DFT results

formula, space group, case, theory, remark, result
the gas-phase protolysis MoCl2F3 + HF → MoClF4 + HCl, -, -, ωB97M-V//ωB97X-D3(BJ), this method missed its lab check on activation energies, "activation enthalpy at 298 K (from separated reactants, doublet path) -7.5 kJ/mol"
gallium arsenide (GaAs), -, "As-site Sn, total magnetization (μB): 1 for q = 0, 0 for q = -1", HSE06 + one-dimensional multiphonon theory, "from an extrapolated curve; near or past the s-wave limit, so it only shows fast capture; such values missed their lab check badly, and real capture can be far faster", direct multiphonon capture cross-section at 300 K (hole capture at charge -1) 2e-13 cm²; direct multiphonon capture cross-section at 150 K (hole capture at charge -1) 1.9e-13 cm²; direct multiphonon capture cross-section at 450 K (hole capture at charge -1) 1.9e-13 cm²; direct multiphonon capture coefficient at 300 K (hole capture at charge -1) 3.1e-06 cm³/s; activation energy of the capture cross-section near 300 K (hole capture at charge -1) 0.00 eV
aqueous cleavage of the Si-O bond of Si(OSiH3)2(O⁻)-OSiH3 (a cluster model of SiO2 in an alkali) by HF2⁻, -, "associative attack at 1 molar etchant, with 3 more water molecules included explicitly", r²SCAN-D4/SMD//B3LYP-D4, this method missed its lab check; continuum solvation is poor at so high a charge, "Gibbs energy of the reactant complex relative to the separated reactants (25 °C) -6.4 kJ/mol; Gibbs energy of the first transition state relative to the separated reactants (Si-F forms, 25 °C) 9.1 kJ/mol; Gibbs energy of the intermediate relative to the separated reactants (adduct, 25 °C) -9.9 kJ/mol; Gibbs energy of the second transition state relative to the separated reactants (Si-O breaks, 25 °C) 36.0 kJ/mol; Gibbs energy of the product complex relative to the separated reactants (25 °C) 0.7 kJ/mol"
amorphous oxide of Ga and Zn in the atomic ratio 1:2, -, "Zn atom (bonded to 4 O; 3.21 Å from the defect) at an O vacancy holding one H (charge -1; as H on metal; the missing O was bonded to 1 Ga and 3 Zn; nearest metals Zn at 1.8 Å, Zn at 1.9 Å, Zn at 1.9 Å, Ga at 2.3 Å and Zn at 3.2 Å)", LAK on r²SCAN geometries, "such values missed their lab check; a learned potential made the glass; metals trap two of the electrons, and in HSE06 such forms are almost never as stable as charge +1", quadrupole coupling C_Q of ⁶⁷Zn -30.7 MHz
O DB with two Al back bonds near the amorphous Al₂O₃/monolayer WSe₂ interface, -, "1.3 Å into the amorphous Al2O3 from interface 1, total charge 0, reaction: O-H → bare O + H on a nearby anion", RPBE + transition-state theory with a kT/h prefactor, one path at one site in one model; may include a change elsewhere in the stack; not checked against measurements, log10 of the zero-point-corrected forward rate per second (at 125 °C) 7.5; log10 of the zero-point-corrected forward rate per second (at 400 °C) 10.0; log10 of the zero-point-corrected reverse rate per second (at 125 °C) 9.1; log10 of the zero-point-corrected reverse rate per second (at 400 °C) 10.9
Ir(C₂H₄) adsorbate on Ir(100), -, -, rev-vdW-DF2, -, net Bader charge on the adsorbate 0.09 e; work function change on adsorption (one adsorbate per 1.19 nm²) -0.68 eV; highest harmonic wavenumber of the adsorbate 3112 cm-1
InF₃(011̄2), -, "reaction In(OH)3* → In vacancy + In(OH)3(g) at a top In atom (originally bonded to 6 F), 1.17 nm² slab cell", HSE06-D3(BJ)//r²SCAN+rVV10, not checked against measurements, desorption energy of the etch product 5.42 eV
amorphous SiO₂ slab bearing 4.1 OH per square nanometer of surface, -, "band of the Si-O stretch of OH bonded to Si (mixed with the Si-O stretch of O bonded to Hf and Si; the higher in wavenumber of 2 such; one mode per cell) at the reacting site after the step O-H* + O-HfBr3* → (O)2HfBr2* + HBr (earlier: HfBr4 binds at O-H and loses Br as HBr), 1.5 nm² per periodic cell", r²SCAN+rVV10, "such values missed their lab check in r2SCAN+rVV10; one small patch, and a learned potential made the glass; the product may have lower forms", harmonic wavenumber 1024 cm-1
amorphous HfO₂ with a surface fluorine density of 6.7 nm⁻², -, "Al atom (bonded to 3 C, and to O of the surface) of intact adsorbed AlMe3, coverage = 0.84/nm2", r²SCAN ΔSCF on r²SCAN+rVV10 geometries, "not checked against measurements; one small patch, and a learned potential made the glass; the surface is metastable, as it has a lower form", core-level Al 2p3/2 binding-energy shift (relative to Al bonded to 3 C in gaseous AlMe3) -1.07 eV; initial-state part of the Al 2p3/2 shift (relative to Al bonded to 3 C in gaseous AlMe3) 0.38 eV; final-state (screening) part of the Al 2p3/2 shift (relative to Al bonded to 3 C in gaseous AlMe3) -1.45 eV
boron nitride (BN), F4̄3m, "B-site Fe, N↑ − N↓ equivalent to 4 μB at q = +1 and 5 μB at q = 0, higher-lying local minimum at q = +1", DD-r²SCAN + one-dimensional multiphonon theory with HSE06 coupling, "a lower electronic state was found; from an extrapolated curve; such values missed their lab check badly, and real capture can be far faster", direct multiphonon capture cross-section at 300 K (hole capture at charge 0) 6.5e-15 cm²
amorphous WO3, -, "reaction W-O + HF → W-F + H-O of one molecule with one W-O bond, at one 1.94 Å bond picked as typical, with the attacked W bonded to 6 O, and the leaving O to 2 W at an angle of 121° to the bond", r²SCAN on r²SCAN+rVV10 geometries, "not checked against measurements; a learned potential made the glass; its cells are open ones, with large voids; the search is unsure in glasses with a metal", energy of the molecule beside the bond before it reacts (relative to the free gas and the empty glass) -0.25 eV
Ti(CH3)2Cp2 adsorbed on Si/Ti-terminated Ti5Si3(0001), -, -, rev-vdW-DF2, the program warned about an electronic state, shortest bond from adsorbate C to surface Ti 2.26 Å; shortest bond from adsorbate H to surface Ti 2.01 Å; longest Ti-C bond length within the adsorbate 2.51 Å; longest C-C bond length within the adsorbate 1.51 Å; C-H bond length within the adsorbate 1.15 Å
elementary step CH₃OH* → CH₂OH* + H* on C₂H₅-covered Ru(101̄5) with 5.9 preadsorbed C₂H₅ per nm², -, slab cell with a surface area of 1.35 nm², harmonic transition-state theory on rev-vdW-DF2, "this method missed its lab check on clean surfaces' barriers; the layer rearranges into a higher form than its reference, and a lower one may exist; the layer rearranges into a lower form than its reference; the layer has a lower arrangement that the search missed; the barrier may be too high, as the path starts above the reactants' lowest state; the search may have missed a lower arrangement of the layer", "log10 of the backward rate constant in s⁻¹ (300 °C, per site at unit coverages) 3.3"
Zn at the Ir/TiN coincidence phase boundary with (111) planes facing each other and N-terminated TiN, -, "1.02 nm² of interface per solute atom, surface cell ratio 16:13, relative rotation 13.9°, residual TiN strain 0.8% / 0.8%", r2SCAN meta-GGA, "not checked against measurements; an idealized interface, with no sites tried inside the TiN", free-surface segregation energy from a substitutional site in bulk Ir (negative if bound) (solute on the Ir fracture surface) -2.25 eV
exchange reaction SiBr₃CH₃(g) + Al(CH₃)₃(g) → SiBr₂(CH₃)₂(g) + Al(CH₃)₂Br(g), -, -, transition-state theory with Eckart tunneling on r²SCAN-D4//ωB97X-D3(BJ), not checked against measurements, "log10 of the rate constant in cm³ molecule⁻¹ s⁻¹ (100 °C, high-pressure limit) -27.1; log10 of the rate constant in cm³ molecule⁻¹ s⁻¹ (200 °C, high-pressure limit) -24.7; log10 of the rate constant in cm³ molecule⁻¹ s⁻¹ (300 °C, high-pressure limit) -23.1; log10 of the rate constant in cm³ molecule⁻¹ s⁻¹ (400 °C, high-pressure limit) -21.9"
amorphous In-Ga-Zn oxide (In:Ga:Zn = 3:2:1), -, "In atom (bonded to 6 O; 3.37 Å from the defect) at an O vacancy (charge +2; the missing O was bonded to 1 In, 1 Ga and 2 Zn; nearest metals Ga at 2.3 Å, Zn at 2.3 Å, Zn at 2.5 Å, In at 2.6 Å and Zn at 3.1 Å)", r2SCAN meta-GGA, "such values missed their lab check, which had only other elements; a learned potential made the glass", quadrupole coupling C_Q of ¹¹⁵In 266 MHz; field-gradient asymmetry η 0.32